First-principles data

Ag2MnF6 (C2/m) | r2SCAN+U | m* of holes at 11° from the c-axis: 1.6 m_0 | hole effective mass at 11° from the normal to the bc plane: 9.6 m_0 | effective mass of holes in the b direction: 14 m_0
Ba2AuGa4Al3 (P-4m2) | r2SCAN meta-GGA | average QTAIM atomic volume of Ba: 26.0 Å3 | average QTAIM atomic volume of Au: 27.1 Å3 | average QTAIM atomic volume of Ga: 24.9 Å3 | average QTAIM atomic volume of Al: 16.0 Å3
Yb2CuGe4O12 (P-1) | HSE06 hybrid DFT | calculated min. direct gap: 4.59 eV
La2Pt3AlSi4 (P-4m2) | r2SCAN meta-GGA | plasma energy ħω_p: 4.48 eV | RMS Fermi velocity: 6.34 ×10⁵ m/s | product of resistivity and mean free path: 17.1 ×10⁻¹⁶ Ω m² | plasma frequency along the direction where it is lowest: 2.34 eV | largest intraband plasma frequency: 5.24 eV | ρλ product along the best axis: 12.8 ×10⁻¹⁶ Ω m²
K2Tl2ZnF6 (C2/m) | r2SCAN meta-GGA | density of states effective mass for electrons: 1.5 m_0 | NC (300 K): 4.8e+19 cm⁻³ | splitting between the lowest and second-lowest conduction bands: 0.63 eV | mh*: 2.5 m_0 | hole density-of-states effective mass: 4.8 m_0 | valence band effective density of states Nv at 300 K: 2.6e+20 cm⁻³
YAlO2S (P4mm) | r2SCAN with spin–orbit coupling | spin splitting ΔEVB: 0.00 meV | conduction-band spin splitting Δc: 0.00 meV
Y2RhAgAl4 (Amm2) | r2SCAN meta-GGA | per-atom electron population of the occupied Y(4d) states: 2.1 | occupied Y 4d band centre relative to EF: -2.18 eV | per-atom electron population of the occupied Rh(4d) states: 8.5 | occupied Rh 4d band centre relative to EF: -2.68 eV | per-atom electron population of the occupied Ag(4d) states: 9.6 | occupied Ag 4d band centre relative to EF: -6.04 eV
InVMo2O8 (P-3m1) | HSE06 hybrid DFT | calculated band-gap energy: 2.8 eV